First-principles data

BaMgGa in P4/nmm was studied in PBEsol, where its density equals 4.36 g/cm3 and its electronic density of states at the Fermi level N(E_F) equals 0.82 per eV per atom.

HfNI in Pmmn was studied in r2SCAN+rVV10, where its density equals 7.45 g/cm3, its decomposition energy ΔE_d (compound minus competing phases) equals -118 meV per atom and its cohesive energy equals 5.99 eV per atom.

NaLiAu in Pnma was studied in r²SCAN, where its density equals 6.13 g/cm3, its decomposition energy ΔE_d (compound minus competing phases) equals 43 meV per atom, its cohesive energy equals 2.36 eV per atom and its electronic density of states at the Fermi level N(E_F) equals 0.27 per eV per atom.

Within r²SCAN, KPtO3 in Pm-3m is found to have a density of 7.49 g/cm3, a decomposition energy ΔE_d (compound minus competing phases) of 313 meV per atom, a cohesive energy of 3.69 eV per atom and an electronic density of states at the Fermi level N(E_F) of 0.52 per eV per atom.

Ba2AgGa in Amm2 was studied in r²SCAN, where its density equals 5.26 g/cm3, its decomposition energy ΔE_d (compound minus competing phases) equals 55 meV per atom, its cohesive energy equals 2.77 eV per atom and its electronic density of states at the Fermi level N(E_F) equals 0.72 per eV per atom.

InN was studied in r²SCAN, where its density equals 6.86 g/cm3 and its cohesive energy equals 3.69 eV per atom. In the lab, it shows a density of 6.88 g/cm³ (hexagonal, 298 K) and a cohesive energy of 3.86 eV per atom (heats of formation).

ScThS3 in Cmcm was studied in r2SCAN+rVV10, where its density equals 5.83 g/cm3, its decomposition energy ΔE_d (compound minus competing phases) equals 20 meV per atom, its cohesive energy equals 6.23 eV per atom and its electronic density of states at the Fermi level N(E_F) equals 0.28 per eV per atom.

Within r2SCAN+rVV10, LiCaSb in Pnma is found to have a density of 3.85 g/cm3, a decomposition energy ΔE_d (compound minus competing phases) of -89 meV per atom and a cohesive energy of 3.32 eV per atom.

RbInH3 in Pm-3m was studied in PBEsol, where its density equals 4.41 g/cm3 and its electronic density of states at the Fermi level N(E_F) equals 0.13 per eV per atom.

Na4MgCr3O12 in Cc was studied in r²SCAN, where its density equals 2.96 g/cm3, its decomposition energy ΔE_d (compound minus competing phases) equals -3 meV per atom and its cohesive energy equals 4.66 eV per atom.

Pt3CuB in R3c was studied in r²SCAN, where its density equals 16.34 g/cm3, its cohesive energy equals 5.61 eV per atom and its electronic density of states at the Fermi level N(E_F) equals 0.389 per eV per atom.

BaSbAsO6 in P312 was studied in r²SCAN, where its density equals 5.39 g/cm3 and its decomposition energy ΔE_d (compound minus competing phases) equals 17 meV per atom.

PtAuTe3 in R3m (no spin) was studied in optB86b-vdW, where its density equals 9.69 g/cm3 and its electronic density of states at the Fermi level N(E_F) equals 0.371 per eV per atom.

Within r²SCAN, Tb3Fe2N5 in Immm is found to have a density of 8.85 g/cm3 and a decomposition energy ΔE_d (compound minus competing phases) of 27 meV per atom.

Ti5Ru4Cu4 in I4/mmm was studied in r²SCAN, where its density equals 8.37 g/cm3, its decomposition energy ΔE_d (compound minus competing phases) equals 35 meV per atom, its cohesive energy equals 5.45 eV per atom and its electronic density of states at the Fermi level N(E_F) equals 0.36 per eV per atom.

AgCd2AlSe4 in I-42m was studied in r2SCAN+rVV10, where its density equals 5.33 g/cm3, its decomposition energy ΔE_d (compound minus competing phases) equals -1 meV per atom and its cohesive energy equals 3.27 eV per atom.

Within r2SCAN+rVV10, ordered AgI0.75Br0.25 in Pm-3m is found to have a density of 6.89 g/cm3, a decomposition energy ΔE_d (compound minus competing phases) of 16 meV per atom and a cohesive energy of 2.61 eV per atom.

CsAgZnTe2 in Cmme was studied in r2SCAN+rVV10, where its density equals 5.50 g/cm3, its decomposition energy ΔE_d (compound minus competing phases) equals 48 meV per atom and its cohesive energy equals 2.79 eV per atom.

Within PBE, Na3Be4As4 in P-6m2 is found to have a density of 2.94 g/cm3, a decomposition energy ΔE_d (compound minus competing phases) of 105 meV per atom, a cohesive energy of 2.98 eV per atom and an electronic density of states at the Fermi level N(E_F) of 0.34 per eV per atom.

KAlO2 in P41212 was studied in r2SCAN+rVV10, where its density equals 2.82 g/cm3, its decomposition energy ΔE_d (compound minus competing phases) equals 11 meV per atom and its cohesive energy equals 5.43 eV per atom.

Within r2SCAN+rVV10, BaPoO3 in Pm-3m is found to have a density of 7.69 g/cm3, a decomposition energy ΔE_d (compound minus competing phases) of 24 meV per atom, a cohesive energy of 4.65 eV per atom and an electronic density of states at the Fermi level N(E_F) of 0.00 per eV per atom.

Within PBEsol, Li3Pd2Bi2 in R3m is found to have a density of 8.35 g/cm3 and an electronic density of states at the Fermi level N(E_F) of 0.39 per eV per atom.

Within r²SCAN, RaNbO3F in Cmc2_1 is found to have a density of 6.50 g/cm3, a decomposition energy ΔE_d (compound minus competing phases) of 67 meV per atom and a cohesive energy of 6.15 eV per atom.

UBC in Cmcm was studied in r²SCAN, where its density equals 11.88 g/cm3, its decomposition energy ΔE_d (compound minus competing phases) equals -43 meV per atom, its cohesive energy equals 6.95 eV per atom and its electronic density of states at the Fermi level N(E_F) equals 0.73 per eV per atom.